Relaxed structures from a DFT study of an extra F atom in amorphous W64B20N16

They can include metastable forms, forms that only their symmetry keeps from distorting, and reference structures, such as a clean host or a free molecule. Many lattices were held, and may come from another functional. Learned potentials proposed many of the starting structures, and made any amorphous part.

A cell of the glass with one added F atom (22 B, 1 F, 18 N and 70 W atoms), relaxed in r2SCAN:
111
Lattice="11.2352 -0.11 0.1272 -0.1084 11.122 -0.0003 0.1273 0.0018 10.972" pbc="T T T"
W 0.499 0.399 0.076
N 8.353 5.036 0.194
W 8.171 2.904 0.271
N 0.449 9.417 0.276
W 0.309 7.35 0.64
W 10.266 4.588 1.014
W 4.195 5.669 1.006
W 3.205 0.685 1.103
N 2.656 4.237 1.143
B 10.107 1.93 1.175
W 1.102 2.705 1.342
W 6.16 7.614 1.31
W 9.799 9.583 1.264
W 8.092 0.44 1.644
B 7.619 9.284 1.613
W 5.435 10.292 1.585
W 5.927 2.275 1.668
W 7.168 5.03 1.794
W 3.068 7.941 1.958
N 5.428 4.238 2.187
W 1.178 9.868 2.238
W 1.661 5.609 2.381
B 10.731 6.089 2.651
N 4.812 6.873 2.674
W 8.847 7.498 2.717
N 6.387 0.598 2.793
B 0.618 7.625 2.836
W 3.712 3.432 2.854
B 3.323 10.325 2.893
W 8.528 2.674 3.035
W 10.661 0.442 3.076
B 6.92 8.795 3.112
B 8.491 9.836 3.171
N 1.758 3.032 3.283
W 2.055 1.092 3.728
W 11.025 3.183 3.812
W 8.894 5.168 3.786
W 4.761 8.821 3.833
W 4.724 0.856 3.871
W 6.495 6.701 4.018
W 6.057 3.992 4.168
W 3.847 5.967 4.225
W 10.43 8.962 4.198
W 7.693 0.463 4.474
W 1.928 8.378 4.5
B 9.77 1.493 4.707
W 0.021 6.384 4.686
N 7.386 2.549 4.757
B 3.278 10.365 4.794
B 4.239 2.921 4.944
W 2.096 3.876 5.09
N 7.479 5.29 5.238
W 7.526 9.087 5.246
F 9.852 4.138 5.421
W 1.12 10.671 5.635
B 3.675 8.747 5.73
N 1.042 5.261 5.99
W 8.623 6.838 6.014
W 0.195 2.051 6.116
N 9.431 8.833 6.052
W 5.2 10.364 6.139
W 5.968 2.015 6.185
W 9.707 10.838 6.161
W 8.674 2.465 6.324
W 2.461 6.64 6.419
W 3.323 1.487 6.472
W 5.303 7.524 6.508
W 4.269 4.563 6.643
N 10.367 6.446 6.82
W 0.016 8.364 6.796
W 6.895 4.908 7.204
N 6.613 9.126 7.227
N 2.118 11.078 7.426
N 8.764 3.942 7.558
W 2.782 9.201 7.64
W 7.473 0.055 7.685
N 0.307 3.171 7.807
W 0.232 5.183 7.849
B 5.105 0.621 7.894
B 9.575 1.143 7.961
W 0.362 0.13 8.268
W 2.268 3.132 8.279
B 2.513 5.28 8.289
W 7.279 7.331 8.382
B 9.325 10.532 8.367
N 5.21 4.922 8.469
W 5.04 2.84 8.565
W 7.675 2.604 8.752
W 5.151 9.526 8.806
W 4.188 6.726 8.925
W 1.443 7.228 8.959
W 3.22 0.573 9.18
W 9.094 4.925 9.227
N 8.853 8.229 9.184
W 10.643 9.071 9.582
W 10.992 2.812 9.88
W 6.376 5.36 10.05
B 10.896 5.919 10.078
B 5.967 7.721 10.125
W 6.093 0.678 10.188
W 9.317 0.702 10.158
B 1.846 2.094 10.232
W 1.764 4.94 10.429
W 7.7 9.576 10.387
B 6.136 2.962 10.508
W 2.488 9.228 10.459
B 4.309 10.467 10.69
B 2.79 6.988 10.84
W 3.869 2.939 10.875
W 8.834 7.076 10.892
B 4.383 7.903 10.939

A cell of the glass after its guest was taken out (22 B, 18 N and 70 W atoms), relaxed in r2SCAN:
110
Lattice="11.2352 -0.11 0.1272 -0.1084 11.122 -0.0003 0.1273 0.0018 10.972" pbc="T T T"
W 0.507 0.409 0.076
N 8.304 5.052 0.147
W 8.162 2.921 0.272
N 0.472 9.416 0.272
W 0.315 7.333 0.66
W 10.212 4.63 1.008
W 4.241 5.658 0.963
W 3.212 0.701 1.102
B 10.083 1.886 1.156
N 2.63 4.276 1.18
W 6.167 7.63 1.325
W 9.831 9.558 1.263
W 1.062 2.724 1.383
W 8.113 0.439 1.638
B 7.652 9.263 1.613
W 5.442 10.305 1.568
W 5.925 2.28 1.66
W 7.161 5.025 1.802
W 3.098 7.956 1.938
N 5.422 4.246 2.189
W 1.191 9.862 2.254
W 1.709 5.684 2.451
B 10.762 5.98 2.69
N 4.827 6.877 2.688
W 8.977 7.436 2.688
N 6.399 0.603 2.777
W 3.693 3.443 2.844
B 0.441 7.628 2.878
B 3.337 10.306 2.876
W 10.676 0.429 3.073
W 8.521 2.683 3.053
B 6.968 8.768 3.111
B 8.503 9.807 3.151
N 1.716 3.032 3.297
W 2.103 1.106 3.745
W 10.938 3.327 3.842
W 4.786 8.815 3.823
W 4.726 0.808 3.871
W 8.905 5.113 3.863
W 6.532 6.697 4.007
W 6.027 4.006 4.173
W 3.867 6.007 4.264
W 10.417 8.982 4.251
W 7.726 0.452 4.453
W 1.907 8.35 4.487
B 9.793 1.512 4.667
N 7.322 2.504 4.726
W -0.004 6.307 4.74
B 3.275 10.305 4.812
B 4.206 2.896 4.934
W 2.072 3.861 5.084
W 7.545 9.059 5.25
N 7.462 5.259 5.261
W 1.105 10.682 5.58
B 3.692 8.666 5.697
N 1.04 5.224 6.038
W 8.644 6.789 6.027
W 0.165 2.111 6.123
N 9.427 8.823 6.096
W 5.219 10.344 6.123
W 9.695 10.854 6.137
W 5.939 1.995 6.18
W 8.704 2.539 6.213
W 2.446 6.63 6.433
W 3.318 1.453 6.475
W 5.316 7.506 6.529
W 4.26 4.533 6.651
W 0.027 8.362 6.796
N 10.373 6.455 6.891
W 6.882 4.897 7.211
N 6.634 9.124 7.228
N 2.083 11.07 7.419
N 8.829 4.011 7.453
W 2.807 9.212 7.586
W 7.461 0.107 7.663
N 0.303 3.167 7.847
B 5.083 0.592 7.895
B 9.572 1.199 7.907
W 0.23 5.171 7.88
W 0.335 0.155 8.236
W 2.266 3.11 8.296
B 2.514 5.269 8.307
B 9.314 10.574 8.336
W 7.279 7.352 8.395
N 5.199 4.908 8.472
W 5.048 2.815 8.556
W 7.741 2.653 8.716
W 5.155 9.502 8.805
W 4.174 6.721 8.94
W 1.443 7.247 8.957
W 3.195 0.573 9.189
W 9.058 4.989 9.164
N 8.866 8.267 9.162
W 10.633 9.098 9.589
W 10.984 2.834 9.911
W 9.319 0.715 10.133
W 6.357 5.298 10.061
B 10.893 5.932 10.084
B 5.998 7.71 10.135
W 6.104 0.679 10.168
B 1.849 2.12 10.276
W 1.771 4.949 10.444
W 2.487 9.215 10.444
W 7.695 9.596 10.392
B 6.145 2.948 10.49
B 4.309 10.479 10.685
B 2.797 6.985 10.847
W 3.867 2.962 10.893
W 8.814 7.101 10.886
B 4.403 7.93 10.926

A cell of the glass with one added F atom (22 B, 1 F, 18 N and 70 W atoms), relaxed in r2SCAN:
111
Lattice="11.2352 -0.11 0.1272 -0.1084 11.122 -0.0003 0.1273 0.0018 10.972" pbc="T T T"
W 0.501 0.381 0.048
N 8.219 5.101 0.107
N 0.422 9.392 0.238
W 8.173 2.933 0.319
W 0.328 7.308 0.638
W 10.171 4.768 1.008
W 4.167 5.607 0.99
W 3.153 0.709 1.145
N 2.623 4.18 1.117
B 10.066 1.79 1.187
W 9.761 9.575 1.318
W 1 2.748 1.413
W 6.053 7.63 1.379
B 7.587 9.247 1.622
W 8.058 0.424 1.667
W 5.89 2.259 1.682
W 5.345 10.297 1.656
W 7.129 4.987 1.82
W 3.04 7.902 1.924
N 5.376 4.198 2.226
W 1.115 9.908 2.225
W 1.568 5.468 2.413
B 10.728 6.125 2.736
N 4.745 6.812 2.708
W 8.751 7.449 2.709
N 6.358 0.59 2.817
B 0.728 7.585 2.846
W 3.634 3.412 2.862
B 3.242 10.373 2.959
W 10.635 0.428 3.133
W 8.523 2.67 3.097
B 6.845 8.815 3.126
B 8.431 9.801 3.203
N 1.647 3.354 3.365
W 1.968 1.291 3.843
W 8.893 5.084 3.843
W 4.692 0.903 3.883
W 4.716 8.834 3.857
W 10.928 3.255 4.042
W 6.455 6.679 4.012
W 10.406 8.897 4.14
W 6.037 3.978 4.188
W 3.891 5.894 4.282
W 1.953 8.554 4.449
W 7.667 0.448 4.507
N 1.95 5.662 4.521
B 9.746 1.461 4.76
N 7.323 2.493 4.777
W 0.105 6.272 4.778
B 3.269 10.473 4.83
B 4.178 2.903 4.977
W 7.472 9.051 5.234
N 7.425 5.194 5.26
W 2.087 3.826 5.363
W 1.081 10.692 5.597
B 3.642 8.773 5.778
W 8.575 6.761 5.881
N 9.378 8.771 5.949
W 5.164 10.362 6.143
W 9.661 10.781 6.143
W 5.919 1.994 6.213
W 0.109 2.074 6.251
W 8.662 2.474 6.307
W 2.454 6.726 6.383
W 3.286 1.419 6.501
W 5.279 7.497 6.505
W 4.265 4.556 6.669
N 10.288 6.193 6.677
W 11.089 8.092 6.794
N 6.572 9.133 7.229
W 6.9 4.988 7.295
N 2.06 11.035 7.422
N 8.782 3.997 7.516
W 7.428 0.104 7.703
W 0.3 5.164 7.706
W 2.754 9.131 7.703
B 5.057 0.584 7.926
N 0.197 3.165 7.943
B 9.547 1.096 7.96
B 2.503 5.276 8.165
W 0.292 0.012 8.296
W 2.23 3.114 8.283
F 9.512 7.947 8.294
N 0.686 9.045 8.328
W 7.278 7.416 8.351
B 9.221 10.489 8.413
N 5.191 4.894 8.49
W 5.046 2.807 8.564
W 7.723 2.666 8.778
W 5.127 9.507 8.811
W 4.159 6.673 8.939
W 1.42 7.203 8.965
W 3.169 0.547 9.21
W 9.038 5.037 9.186
W 10.328 9.069 9.849
W 10.963 2.857 9.998
B 11.003 5.664 9.992
W 6.313 5.225 10.114
B 6.099 7.698 10.135
W 6.089 0.735 10.217
W 9.306 0.712 10.184
B 1.857 2.086 10.321
W 1.805 4.89 10.388
W 7.539 9.641 10.403
B 6.154 2.965 10.522
W 2.569 9.21 10.576
B 4.323 10.508 10.711
B 2.788 6.945 10.818
W 3.887 2.933 10.875
B 4.412 7.822 10.923
W 8.463 7.227 11.022

A cell of the glass after its guest was taken out (22 B, 18 N and 70 W atoms), relaxed in r2SCAN:
110
Lattice="11.2352 -0.11 0.1272 -0.1084 11.122 -0.0003 0.1273 0.0018 10.972" pbc="T T T"
N 0.441 9.37 0.14
W 8.212 2.928 0.294
W 0.322 7.382 0.732
W 10.113 4.932 1.016
W 3.143 0.723 1.141
B 10.051 1.671 1.111
N 2.522 4.195 1.073
W 4.127 5.589 1.116
W 9.727 9.548 1.181
W 0.949 2.728 1.399
W 6.063 7.614 1.384
W 8.038 0.442 1.648
B 7.542 9.287 1.617
W 5.893 2.267 1.671
W 5.303 10.313 1.656
W 7.132 4.988 1.813
W 3.049 7.898 1.976
W 1.093 9.881 2.181
N 5.394 4.195 2.261
W 1.527 5.421 2.445
W 8.724 7.441 2.579
N 6.351 0.605 2.804
B 10.73 6.254 2.814
N 4.798 6.817 2.764
W 3.647 3.406 2.881
B 0.829 7.57 2.906
B 3.199 10.367 2.971
W 10.615 0.4 3.077
W 8.548 2.694 3.084
B 6.853 8.814 3.121
B 8.44 9.802 3.14
N 1.657 3.339 3.374
W 1.936 1.273 3.81
W 4.681 0.902 3.869
W 8.939 5.136 3.862
W 4.708 8.833 3.856
W 10.938 3.274 4.049
W 6.524 6.689 4.029
W 10.398 8.837 4.035
W 6.07 4.009 4.209
W 3.912 5.906 4.302
W 7.67 0.453 4.48
W 1.929 8.588 4.534
N 1.975 5.647 4.554
B 9.769 1.458 4.717
N 7.344 2.499 4.756
B 3.264 10.505 4.84
W 0.121 6.23 4.883
B 4.212 2.928 4.971
W 7.473 9.063 5.225
N 7.483 5.234 5.29
W 2.107 3.807 5.379
W 1.093 10.721 5.631
B 3.669 8.742 5.787
N 9.397 8.753 5.878
W 8.564 6.806 6.058
W 5.172 10.367 6.126
W 9.673 10.769 6.058
W 5.938 2.005 6.209
W 0.107 2.072 6.258
W 8.683 2.443 6.29
W 2.455 6.712 6.417
W 3.31 1.433 6.481
W 5.295 7.485 6.522
W 4.257 4.552 6.702
N 10.321 6.266 6.769
W 11.076 8.187 6.864
N 6.579 9.133 7.229
W 6.9 4.939 7.306
N 2.087 11.058 7.446
N 8.792 3.952 7.509
W 7.447 0.083 7.647
W 2.787 9.135 7.705
W 0.24 5.148 7.799
B 5.094 0.6 7.916
B 9.559 1.005 7.908
N 0.23 3.117 7.975
B 2.46 5.292 8.216
W 0.291 0.001 8.286
W 2.243 3.134 8.332
N 0.726 9.08 8.345
B 9.223 10.314 8.324
W 7.282 7.411 8.352
N 5.192 4.895 8.507
W 5.04 2.807 8.582
W 7.727 2.619 8.762
W 5.135 9.534 8.784
W 4.201 6.681 8.939
W 1.467 7.23 8.988
W 3.196 0.553 9.198
W 9.054 5.029 9.152
W 10.258 8.877 9.683
W 10.954 2.871 10.033
B 10.748 6.225 9.982
W 9.271 0.631 10.109
W 6.311 5.204 10.132
W 6.132 0.735 10.209
B 6.085 7.687 10.156
B 1.86 2.03 10.352
W 1.624 4.934 10.425
W 7.488 9.605 10.422
B 6.156 2.955 10.522
W 2.662 9.21 10.684
B 4.362 10.539 10.688
B 2.798 6.931 10.828
W 8.536 7.149 10.85
W 3.849 2.958 10.889
W 0.594 0.328 10.956
N 8.3 5.055 11.038
B 4.42 7.673 10.978

A cell of the glass with one added F atom (22 B, 1 F, 18 N and 70 W atoms), relaxed in r2SCAN:
111
Lattice="11.5035 0.0284 0.0141 0.0335 10.9705 -0.273 0.0143 -0.2763 10.9662" pbc="T T T"
W 2.085 0.815 0.06
W 7.29 0.19 0.215
B 0.789 6.98 0.225
W 0.14 9.281 0.459
W 10.061 0.724 0.634
W 4.391 7.92 0.557
W 4.51 4.671 0.666
W 9.959 6.847 0.733
W 7.143 2.958 1.024
B 2.158 7.642 1.001
W 6.954 8.356 1.145
W 7.229 5.658 1.179
W 0.72 2.623 1.336
B 3.006 2.96 1.271
W 9.741 3.771 1.302
N 5.915 1.431 1.416
W 2.63 9.8 1.556
W 5.177 10.619 1.611
W 1.533 5.5 1.772
N 7.32 10.268 1.825
W 9.321 9.64 2.01
N 10.322 1.921 2.288
B 9.108 5.623 2.293
N 0.166 4.11 2.536
B 5.881 4.191 2.465
W 0.335 0.118 2.708
W 0.297 7.972 2.668
B 5.025 8.587 2.715
W 2.914 1.369 2.982
W 5.382 6.307 2.952
N 3.187 5.693 3.097
W 2.961 7.676 3.195
W 5.973 2.058 3.438
W 3.82 3.803 3.352
W 8.688 7.463 3.361
W 7.896 4.38 3.573
W 10.775 5.506 3.637
B 1.75 9.632 3.571
W 8.893 2.037 3.71
W 6.85 9.805 3.723
W 0.137 2.67 4.085
N 7.377 0.754 4.258
W 4.015 9.918 4.405
W 10.325 9.867 4.564
N 11.055 0.824 4.683
B 10.643 7.59 4.654
N 7.337 7.994 4.759
N 3.375 1.003 4.949
N 5.11 3.143 4.922
W 2.087 5.574 4.899
N 5.166 5.959 4.925
W 1.299 8.28 5.292
W 1.463 0.245 5.371
W 2.189 2.909 5.514
B 0.327 4.377 5.468
W 7.078 6.025 5.511
W 9.499 4.161 5.704
W 6.919 3.146 5.848
N 8.83 2.117 5.935
W 4.168 7.389 5.981
W 8.135 0.086 6.143
W 8.94 8.088 6.109
W 4.317 4.521 6.21
W 6.401 8.89 6.326
W 11.216 6.355 6.447
F 6.106 1.295 6.491
B 0.233 9.906 6.507
N 9.074 6.023 6.564
B 4.505 9.778 6.673
W 10.741 1.074 6.765
W 3.899 1.139 6.908
B 9.943 9.955 6.891
W 2.507 9.691 7.216
B 0.618 8.419 7.412
W 0.49 3.747 7.599
W 2.232 6.826 7.571
B 6.116 6.904 7.57
N 7.19 10.326 7.595
B 2.755 3.178 7.711
W 6.832 4.672 7.865
W 9.021 2.709 7.963
B 4.472 5.99 8.021
W 1.585 1.282 8.137
B 9.633 8.799 8.165
N 0.693 5.617 8.299
W 9.007 6.573 8.495
W 4.468 8.239 8.633
W 5.444 10.683 8.576
N 4.909 1.688 8.769
W 7.324 8.623 8.843
W 11.33 10.217 8.825
W 8.824 0.152 8.893
W 4.587 3.773 8.872
N 10.372 3.882 8.901
N 1.889 10.561 8.972
W 11.391 7.347 9.17
W 6.839 2.16 9.307
W 11.002 2.074 9.796
W 6.005 6.257 9.792
W 2.192 8.72 9.866
W 8.604 4.395 10.012
W 2.256 3.25 10.119
W 2.958 5.948 10.079
B 6.377 4.086 10.318
W 0.116 4.758 10.262
W 9.331 8.835 10.386
B 5.722 9.232 10.438
B 8.773 1.961 10.498
B 8.07 6.849 10.522
B 4.082 9.953 10.544
W 4.548 1.423 10.873

A cell of the glass after its guest was taken out (22 B, 18 N and 70 W atoms), relaxed in r2SCAN:
110
Lattice="11.5035 0.0284 0.0141 0.0335 10.9705 -0.273 0.0143 -0.2763 10.9662" pbc="T T T"
W 2.115 0.832 0.059
W 7.305 0.201 0.21
B 0.789 6.972 0.235
W 0.136 9.277 0.466
W 10.05 0.723 0.629
W 4.424 7.918 0.556
W 4.511 4.666 0.67
W 9.948 6.843 0.735
W 7.109 2.983 1
B 2.174 7.629 1.004
W 6.976 8.393 1.138
W 7.203 5.673 1.182
W 0.703 2.608 1.341
B 2.986 2.982 1.292
W 9.715 3.77 1.296
N 5.926 1.423 1.363
W 2.642 9.798 1.552
W 5.174 10.637 1.605
W 1.55 5.482 1.76
N 7.329 10.314 1.858
W 9.319 9.651 2.028
N 10.291 1.913 2.298
B 9.095 5.63 2.289
N 0.151 4.106 2.526
B 5.871 4.198 2.471
W 0.33 0.108 2.714
W 0.303 7.978 2.681
B 5.028 8.596 2.723
W 2.912 1.359 2.994
W 5.402 6.303 3.014
N 3.19 5.689 3.126
W 2.971 7.67 3.194
W 5.925 2.057 3.373
W 3.821 3.794 3.363
W 8.695 7.481 3.36
W 7.89 4.37 3.563
W 10.774 5.507 3.629
B 1.774 9.632 3.568
W 8.857 2.046 3.74
W 6.825 9.816 3.747
W 0.129 2.662 4.076
N 7.239 0.842 4.401
W 4.044 9.918 4.413
W 10.313 9.865 4.56
N 11.083 0.806 4.693
B 10.655 7.593 4.66
N 7.321 7.986 4.759
W 2.092 5.566 4.91
N 3.388 0.995 4.955
N 5.105 3.093 4.972
N 5.175 5.917 4.97
W 1.325 8.283 5.294
W 1.482 0.24 5.371
W 2.166 2.915 5.519
B 0.321 4.378 5.463
W 7.113 6.003 5.483
W 9.505 4.155 5.684
N 8.905 2.117 5.891
W 6.861 2.963 5.878
W 4.182 7.381 5.984
W 8.147 0.148 6.145
W 8.934 8.078 6.096
W 4.293 4.494 6.232
W 6.396 8.899 6.33
W 11.209 6.348 6.444
B 0.247 9.892 6.506
N 9.052 6.015 6.57
B 4.512 9.81 6.668
W 10.78 1.062 6.774
W 3.919 1.194 6.931
B 9.963 9.947 6.893
W 2.516 9.675 7.227
B 0.628 8.411 7.412
W 0.475 3.739 7.598
W 2.237 6.818 7.572
B 6.123 6.913 7.567
N 7.204 10.336 7.574
B 2.733 3.18 7.725
W 6.829 4.646 7.836
W 9.044 2.703 7.926
B 4.488 6.002 8.006
W 1.616 1.266 8.126
B 9.642 8.789 8.156
N 0.695 5.607 8.29
W 9.005 6.571 8.502
W 5.463 10.726 8.515
W 4.479 8.256 8.641
N 4.868 1.718 8.779
W 7.334 8.634 8.832
W 11.343 10.206 8.82
W 8.843 0.141 8.882
W 4.573 3.792 8.869
N 10.359 3.877 8.906
N 1.901 10.557 8.981
W 6.847 2.161 9.209
W 11.398 7.341 9.172
W 10.998 2.063 9.799
W 6.015 6.252 9.78
W 2.201 8.723 9.877
W 8.593 4.385 10.003
W 2.247 3.258 10.124
W 2.949 5.962 10.085
B 6.366 4.071 10.291
W 0.103 4.753 10.262
W 9.339 8.832 10.383
B 5.734 9.268 10.432
B 8.74 1.94 10.474
B 8.062 6.853 10.522
B 4.093 9.943 10.536
W 4.545 1.498 10.845

A cell of the glass after its guest was taken out (22 B, 18 N and 70 W atoms), relaxed in r2SCAN:
110
Lattice="11.5035 0.0284 0.0141 0.0335 10.9705 -0.273 0.0143 -0.2763 10.9662" pbc="T T T"
W 4.544 2.103 -0.031
W 2.255 0.906 0.072
W 7.223 0.196 0.188
B 0.702 6.937 0.31
W 0.107 9.273 0.466
W 4.402 7.896 0.572
W 9.953 0.72 0.697
W 9.885 6.858 0.748
W 4.414 4.707 0.867
B 2.142 7.59 0.974
W 7.124 2.964 1.076
W 6.976 8.373 1.109
W 7.173 5.654 1.191
W 0.626 2.568 1.309
W 9.669 3.786 1.319
N 5.883 1.402 1.394
B 2.871 3.032 1.38
W 2.57 9.784 1.484
W 5.133 10.57 1.637
W 1.629 5.378 1.734
N 7.317 10.291 1.833
W 9.336 9.612 2.07
B 9.07 5.641 2.298
N 10.262 1.931 2.359
N 0.119 4.091 2.492
B 5.888 4.184 2.563
W 0.271 0.116 2.727
W 0.321 7.983 2.725
B 5.112 8.548 2.745
N 3.404 5.643 2.822
W 2.809 1.327 3.066
W 5.45 6.324 3.077
W 2.989 7.635 3.152
W 5.947 2.115 3.448
W 8.707 7.464 3.412
W 3.771 3.778 3.506
N 4.568 0.611 3.611
W 7.897 4.416 3.612
W 10.771 5.508 3.632
B 1.796 9.661 3.552
W 6.976 9.707 3.738
W 8.792 2.035 3.774
W 0.067 2.688 4.078
W 4.005 9.899 4.345
N 7.24 0.76 4.406
W 1.944 5.609 4.599
W 10.344 9.832 4.589
N 11.145 0.778 4.72
B 10.687 7.593 4.724
N 5.112 5.704 4.949
N 7.309 7.929 4.859
N 5.001 2.799 5.257
W 1.596 0.356 5.368
W 1.474 8.376 5.354
B 0.254 4.403 5.501
W 7.053 5.965 5.503
W 2.069 2.986 5.611
W 9.446 4.162 5.704
N 8.886 2.085 5.901
W 4.131 7.214 5.913
W 6.907 2.905 5.979
W 8.925 8.107 6.128
W 8.133 0.087 6.152
B 4.864 10.665 6.245
W 4.176 4.449 6.274
W 6.164 8.898 6.31
W 11.164 6.317 6.459
N 9.008 6.027 6.585
B 0.447 9.989 6.613
W 10.736 1.034 6.784
W 4.181 1.671 6.943
B 10.015 9.94 6.918
W 2.971 9.802 7.137
W 2.215 6.859 7.533
B 0.873 8.586 7.529
B 6.027 6.862 7.562
N 7.193 10.292 7.552
W 0.357 3.673 7.683
B 2.608 3.218 7.812
W 9.029 2.67 7.94
W 6.796 4.621 7.874
W 1.562 1.221 8.014
B 4.394 5.991 8.019
N 0.729 5.61 8.242
B 9.693 8.777 8.171
W 5.441 10.748 8.416
W 9.02 6.546 8.523
W 4.472 8.195 8.688
W 7.311 8.59 8.768
W 8.813 0.124 8.905
N 4.764 1.743 8.92
W 4.479 3.862 8.927
W 11.359 10.238 8.873
N 2.021 10.622 8.944
N 10.273 3.857 8.973
W 6.785 2.167 9.205
W 11.421 7.344 9.175
W 10.957 2.001 9.827
W 5.963 6.222 9.8
W 2.17 8.794 9.786
W 8.505 4.37 10.021
W 2.162 3.279 10.141
W 2.862 5.965 10.07
W 11.504 4.805 10.292
B 6.241 4.013 10.381
W 9.312 8.834 10.374
B 5.746 9.225 10.378
B 8.673 1.934 10.454
B 8.028 6.828 10.508
B 4.094 9.725 10.568

A cell of the glass after its guest was taken out (22 B, 18 N and 70 W atoms), relaxed in r2SCAN:
110
Lattice="11.5035 0.0284 0.0141 0.0335 10.9705 -0.273 0.0143 -0.2763 10.9662" pbc="T T T"
W 2.276 0.856 0.048
W 7.27 0.21 0.15
B 0.74 6.957 0.286
W 0.129 9.291 0.474
W 10.064 0.779 0.587
W 4.406 7.913 0.562
W 9.93 6.853 0.741
W 4.458 4.727 0.798
B 2.161 7.613 0.974
W 7.171 2.974 1.06
W 6.949 8.41 1.146
W 7.205 5.657 1.196
W 0.683 2.572 1.262
B 2.928 3.052 1.337
W 9.718 3.852 1.295
N 5.938 1.431 1.37
W 2.59 9.809 1.53
W 5.13 10.661 1.552
W 1.595 5.4 1.745
N 7.304 10.328 1.829
W 9.325 9.664 2.047
B 9.076 5.667 2.319
N 0.041 4.025 2.44
N 9.659 0.678 2.543
B 5.909 4.172 2.537
W 0.262 0.181 2.741
W 0.312 7.929 2.704
B 5.032 8.61 2.712
N 3.342 5.671 2.874
W 2.91 1.37 2.968
W 5.446 6.316 3.021
W 2.99 7.662 3.145
W 5.946 2.032 3.401
W 3.826 3.788 3.43
W 8.687 7.492 3.409
W 7.924 4.368 3.603
W 10.785 5.516 3.608
B 1.76 9.631 3.568
W 6.776 9.81 3.724
W 8.879 1.972 3.896
W 0.088 2.709 4.027
W 4.037 9.988 4.368
N 7.189 0.784 4.473
W 1.978 5.603 4.642
N 11.08 0.831 4.696
B 10.668 7.568 4.698
W 10.456 9.801 4.658
N 7.287 7.977 4.788
N 3.296 1.115 4.941
N 5.127 5.752 4.915
N 5.101 2.838 5.185
W 1.494 0.283 5.35
W 1.469 8.336 5.351
W 2.086 2.969 5.541
B 0.258 4.429 5.47
W 7.055 5.975 5.487
W 9.465 4.208 5.733
N 8.927 2.106 5.934
W 6.966 2.922 5.948
W 4.165 7.241 5.907
W 8.907 8.118 6.125
W 8.155 0.062 6.153
W 4.26 4.431 6.229
W 6.265 8.854 6.334
B 4.802 10.487 6.364
W 11.187 6.355 6.468
N 9.024 6.061 6.584
B 0.4 9.941 6.592
W 10.764 1.043 6.789
W 4.231 1.621 6.758
B 10.039 9.917 6.921
W 2.865 9.763 7.173
W 2.269 6.84 7.532
B 0.847 8.53 7.512
W 0.422 3.728 7.603
B 6.053 6.882 7.552
N 7.213 10.29 7.557
B 2.685 3.188 7.733
W 9.058 2.691 7.941
W 6.835 4.65 7.855
W 1.563 1.243 8
B 4.462 5.992 7.987
N 0.763 5.626 8.246
B 9.693 8.777 8.178
W 5.459 10.749 8.411
W 9.043 6.556 8.538
W 4.491 8.206 8.698
W 7.321 8.603 8.801
W 8.848 0.13 8.867
N 4.814 1.74 8.871
W 4.537 3.821 8.866
N 10.313 3.949 8.89
W 11.385 10.229 8.858
N 2.022 10.618 8.932
W 6.829 2.153 9.2
W 11.432 7.355 9.176
W 11.013 2.1 9.757
W 5.995 6.217 9.793
W 2.178 8.764 9.808
W 8.559 4.357 10.018
W 2.214 3.276 10.1
W 2.885 5.956 10.085
W 0.064 4.785 10.239
B 8.728 1.933 10.432
B 6.29 4.007 10.356
W 9.329 8.843 10.391
B 5.733 9.286 10.41
B 8.039 6.849 10.535
B 4.067 9.744 10.554
W 4.59 1.811 10.895
